{"formula": "cerium-doped Ga2O3 in the α (R-3c) phase (Ce on 3.12% of Ga sites, 1.3×10²¹ Ce atoms per cm³)", "case": "periodic array of neutral dopants, at the undoped r2SCAN lattice, no spin-orbit coupling", "xc": "LAK on r2SCAN geometries", "remark": "not checked against measurements; dopant states pin the Fermi level, so the carrier count is an estimate; the valence band edge is ill-defined", "doping-induced valence-band-edge shift ΔE_v for the lowest split component (majority spin) [eV]": -0.049, "majority-spin VB edge spectral weight in the lowest split component [%]": 34, "majority-spin VB edge shift (doped − undoped), second-lowest split level [eV]": 0.006, "spectral weight of the second-lowest VBM-derived level (majority spin) [%]": 51}
{"formula": "alpha-Al2O3", "case": "yttrium-zirconium pair (Y(Al)–Zr(Al)), charge 0, spin 1/2, about C3 symmetry, nucleus: O with 2 Al at 1.83 to 1.84 Å, 1 Zr at 2.16 Å and 1 Y at 2.28 Å, 2.16 Å from the atom with the most spin, mean of 3 alike", "xc": "r2SCAN on HSE06 geometries", "¹⁷O quadrupolar coupling constant C_Q [MHz]": -3.32, "Voronoi spin population of the atom [electrons]": 0.044}
{"formula": "a-SiC:H with 42 at.% H (modeled as Si40C44H60)", "case": "reaction Si-C + HCl → Si-Cl + H-C of one molecule with one Si-C bond, at one 1.95 Å bond picked as typical, with the attacked Si bonded to 1 H and 3 C, and the leaving C to 4 Si at angles of 108°, 109° and 110° to the bond", "xc": "PBE0-D3(BJ) on r2SCAN+rVV10 geometries", "remark": "the glass is a bond-switching model; the highest of 2 saddles; a higher saddle may lie on the way", "calculated zone-center band gap of the transition-state supercell [eV]": 3.96}
{"formula": "a shorted capacitor of polar (Pca21) Hf0.5Zr0.5O2 (001) between W(110) electrodes", "case": "8 cation planes thick, ordered alloy, bcc W strained to fit the film, single domain, polarization counted from cubic fluorite, with Si in place of all the outermost cations at its top interface, polarized away from the top interface", "xc": "RPBE on r2SCAN+rVV10 geometries", "remark": "not checked against measurements; an interface reacted", "top-interface n-type SBH change from its stoichiometric value [eV]": 0.29}
{"formula": "aqueous conversion of [Ce(C3H6NO2)(H2O)6]²⁺ (distorted dodecahedral, doublet, ligand bound by 2 carboxyl O) to [Ce(C3H6NO2)(H2O)6]²⁺ (capped trigonal prismatic, doublet, ligand bound by 1 carboxyl O)", "case": "ligand, in any protonation state: β-alaninate", "xc": "r2SCAN-D4/SMD//B3LYP-D4 with no outer waters", "remark": "not checked against measurements; Ce's f orbital was held fixed, which can move it by several kJ/mol", "standard-state Gibbs free energy change (25 °C) [kJ/mol]": 4.4}
{"formula": "the gas-phase protolysis SiH(N(CH3)2)(NH2)2 + NH3 → Si(N(CH3)2)(NH2)3 + H2", "xc": "PW6B95-D3(BJ)//ωB97X-D3(BJ)", "enthalpy change of the reaction at 298 K [kJ/mol]": -57.0}
{"formula": "the aqueous half-reaction [Te(OH)6] + 2 e⁻ ⇌ [TeO3]²⁻ + 3 H2O", "xc": "DLPNO-CCSD(T)/CBS//B3LYP-D4 plus ωB97M-V/SMD solvation with no outer waters and a literature proton hydration energy", "remark": "the same calculation in ωB97M-V/SMD missed its lab check; the method's mean absolute error on like measurements is 0.29 V", "standard redox potential (vs. SHE) [V]": 0.32}
{"formula": "hydroxylated (0001) surface of hexagonal La2O3 with 10.0 OH groups per nm²", "case": "surface O atom (bonded to O and 3 La; 2.6 Å below the adsorbate-free surface's top heavy atom) beside reacted Cl2 (split into 2 × Cl (on La)), coverage 0.83 per nm²", "xc": "PBEsol ΔSCF on r2SCAN+rVV10 geometries", "remark": "its lab check passed, but had no case like this; one of several forms of this termination; the surface is metastable, as it has a lower form; the substrate's O line converged slowly; other products may be lower; a little less sure, as it converged slowly", "XPS chemical shift of O 1s from the substrate component [eV]": 2.71}
{"formula": "OsSi", "sg": "Pm-3m", "case": "free-standing 0.42 nm thick (110) film, 2 atomic layers", "xc": "RPBE on rescaled r2SCAN geometries", "remark": "this method missed its lab check on elements' work functions", "WF [eV]": 4.97}
{"formula": "RuTi", "sg": "Pm-3m", "case": "Cd on Ru's site, rich limits set by the pure elements or spontaneous vacancies, ignoring other compounds", "xc": "RPBE on r2SCAN geometries", "remark": "not checked against measurements", "solution energy of Cd under Ru-rich conditions, relative to bulk Cd [eV]": 2.56, "solution energy of Cd under Ti-rich conditions, relative to bulk Cd [eV]": 1.08}
{"formula": "amorphous In-Ga oxide (In:Ga = 1:1)", "case": "Ga atom (bonded to 4 O at 1.85 to 1.89 Å) (the higher in coupling of 2 such), defect-free, quenched sample 5", "xc": "DFT (r2SCAN)", "remark": "such values missed their lab check; a learned potential made the glass", "⁷¹Ga quadrupolar coupling constant C_Q [MHz]": 22.7, "asymmetry η_Q of the quadrupole coupling tensor": 0.66}
{"formula": "dissociation of adsorbed Ni(CH2CHCH2)2 into adsorbed Ni(CH2CHCH2)(CH2CCH2) and H on the Cl-covered, Si-terminated NiSi2(111) surface (7.8 Cl nm⁻²)", "case": "1.15 nm² cell", "xc": "RPBE//rev-vdW-DF2", "remark": "the surface itself rearranges; the layer rearranges into a higher form than its reference, and a lower one may exist", "TS energy vs. gas-phase reactant [eV]": 4.00}
{"formula": "monoclinic InGaZnO4", "sg": "No. 10", "case": "nitrogen-hydrogen pair (N(O)–H(i)), with its cations ordered, on the O site with 2 Ga + 2 Zn neighbours at a mean 2.03 Å, net spin 1 μB at charge +3 and 0 μB at charge +2, in a metastable form at charge +2", "xc": "DD-r2SCAN", "remark": "one charge is never the lowest (negative U); the pair isn't bound at some charges", "E(+3/+2) - E_VBM [eV]": 1.55, "E_CBM - E(+3/+2) [eV]": 2.53}
{"formula": "diamond-cubic Ge", "sg": "Fd-3m", "case": "C on Ge's site next to a vacancy of Ge, at the measured lattice, charge -3, C3v symmetry, local vibrational mode: the only one, 2-fold degenerate", "xc": "DFT (PBEsol)", "harmonic vibrational frequency (64-site supercell, single k-point) [cm⁻¹]": 640}
{"formula": "fluorinated hexagonal wurtzite (P6_3mc) ZnO(10-10) with 11.9 F/nm²", "case": "ligand transfer F* + CF3COOH → CF3COO* + HF, which hands CF3COO to a top Zn atom (originally bonded to 4 F and 1 O), 1.34 nm² cell", "xc": "ωB97M-V//r2SCAN+rVV10", "remark": "not checked against measurements; the product has a lower form; the surface is metastable, as it has a lower form", "energy of reaction between the separated reactants and the separated products [eV]": -0.06, "product desorption energy [eV]": 0.50}
{"formula": "amorphous InGaZnO_x (In/Ga/Zn molar ratio 5/1/6)", "case": "In atom (bonded to 6 O at 2.10 to 2.25 Å), defect-free, quenched sample 6", "xc": "HSE06 on r2SCAN geometries", "remark": "such values missed their lab check, which had only other elements; a learned potential made the glass; the sign means little, as η is near 1", "quadrupole coupling constant C_Q of ¹¹⁵In [MHz]": -147}